First-principles data

1. vacancy-ordered double perovskite Cs2HfI6: PET-MAD-S 1.6 (machine-learned potential) longitudinal speed of sound in a polycrystal 1.894 km/s, transverse speed of sound in a polycrystal 1.049 km/s, elastic Debye temperature 98.07 K
2. yttrium magnesium boride Y2MgB6 (R-3m): PBEsol longitudinal speed of sound in a polycrystal 8.832 km/s, transverse speed of sound in a polycrystal 5.548 km/s, elastic Debye temperature 814.3 K
3. intermetallic ScPt2 (Fd-3m): PET-OMAD-S (machine-learned potential) longitudinal speed of sound in a polycrystal 4.646 km/s, transverse speed of sound in a polycrystal 2.501 km/s, elastic Debye temperature 323.1 K
4. InBN2 (P-4m2), biaxially strained by -1% in the (110) plane: PBEsol longitudinal speed of sound in a polycrystal 7.654 km/s, transverse speed of sound in a polycrystal 4.188 km/s, elastic Debye temperature 650.2 K
5. titanium niobium carbide TiNbC2 (P4/mmm): PBEsol longitudinal speed of sound in a polycrystal 9.409 km/s, transverse speed of sound in a polycrystal 5.686 km/s, elastic Debye temperature 854.9 K
6. Al4SbP3 (P-43m): PBE longitudinal speed of sound in a polycrystal 6.578 km/s, transverse speed of sound in a polycrystal 3.748 km/s, elastic Debye temperature 436.4 K
7. InGa3Sb4 (P-43m): LDA longitudinal speed of sound in a polycrystal 3.990 km/s, transverse speed of sound in a polycrystal 2.231 km/s, elastic Debye temperature 240.8 K
8. intermetallic VZn3 (Pm-3m), under 8 GPa: PET-OMAD-S (machine-learned potential) longitudinal speed of sound in a polycrystal 5.828 km/s, transverse speed of sound in a polycrystal 3.137 km/s, elastic Debye temperature 448.7 K
9. fcc Pb: PBEsol longitudinal speed of sound in a polycrystal 2.346 km/s, transverse speed of sound in a polycrystal 1.030 km/s, elastic Debye temperature 111.3 K [expt.: longitudinal speed of sound 2160 m/s (298 K, annealed), transverse speed of sound 700 m/s (rolled), Debye temperature 88 K (fcc)]
10. NaCl-type LaSe: MACE-MPA-0 (machine-learned potential) longitudinal speed of sound in a polycrystal 4.164 km/s, transverse speed of sound in a polycrystal 2.258 km/s, elastic Debye temperature 245.9 K [expt.: Debye temperature 231 K (NaCl type, calorimetric, from specific heat at helium temperatures)]
11. intermetallic Be5Pd (F-43m): PET-OMAD-S (machine-learned potential) longitudinal speed of sound in a polycrystal 8.014 km/s, transverse speed of sound in a polycrystal 5.024 km/s, elastic Debye temperature 798.1 K
12. Ti3InN (Pm-3m): PET-OMAD-S (machine-learned potential) longitudinal speed of sound in a polycrystal 5.739 km/s, transverse speed of sound in a polycrystal 2.703 km/s, elastic Debye temperature 373.2 K
13. gallium aluminum nitride GaAlN2 (P3m1), biaxially strained by -1.2% in the (0001) plane: PBEsol longitudinal speed of sound in a polycrystal 8.660 km/s, transverse speed of sound in a polycrystal 4.839 km/s, elastic Debye temperature 726.8 K
14. intermetallic Ti3RuOs2 (P-3m1): LDA longitudinal speed of sound in a polycrystal 6.020 km/s, transverse speed of sound in a polycrystal 3.287 km/s, elastic Debye temperature 453.2 K
15. intermetallic AgMo3 (Pm-3m): EAM (force field) longitudinal speed of sound in a polycrystal 4.811 km/s, transverse speed of sound in a polycrystal 2.252 km/s, elastic Debye temperature 290.6 K
16. L12 ScPt3 (Pm-3m): PET-OMAD-S (machine-learned potential) longitudinal speed of sound in a polycrystal 4.400 km/s, transverse speed of sound in a polycrystal 2.375 km/s, elastic Debye temperature 317.1 K